First-principles data

Calculations on a (110)-oriented N2 Sc1 Y1 surface in P4/mmm, no. 123 (thickness t = 16.5 Å) with DFT (PBE) yield an EA of 3.1 eV.

With r2SCAN+D3(BJ), we obtain for the (11-20) surface of InGaS3 in R3c (12.7 Å film) (remark: doubtful: the cells may differ in a second way, such as a distortion that only some of them made, so their differences needn't come from the stated change) an EA of 5.0 eV.

With PBE+D3(BJ), we obtain for a (110)-oriented zinc-blende cuprous chloride surface in F-43m, no. 216 (thickness t = 13.4 Å) (remark: doubtful: the cells may differ in a second way, such as a distortion that only some of them made, so their differences needn't come from the stated change) an EA of 4.0 eV.

Calculations on an ultrathin sheet of 4H-tin(IV) sulfide in P63mc, no. 186 (N = 2 layers) with SCAN yield an EA of 5.3 eV. In experiments on SnS2 (P-3m1), the electron affinity is 4.16 eV (single crystal, 300 K, slight surface contamination, possible band bending, XPS and IPES).

With DFT (PBEsol), we obtain for the (010) surface of HfSiO4 in Cmmm (6.6 Å film) an EA of 5.1 eV.

Calculations on a (11-20)-oriented Cd2 Hg1 S2 Te1 surface in P3m1, no. 156 (thickness t = 6.4 Å) with PW91 yield an EA of 4.3 eV.

With DFT (PBEsol), we obtain for a (100)-oriented Ag1 Cl3 Cu2 surface in I-4m2, no. 119 (thickness t = 3.8 Å) an EA of 3.7 eV.

Calculations on a (110)-oriented aluminium nitride surface in Fm-3m, no. 225 (thickness t = 10.0 Å) with DFT (PBEsol) yield an EA of 3.5 eV. Experiment gives AlN (phase not stated) an electron affinity of 1.9 eV (clean surface, approximate).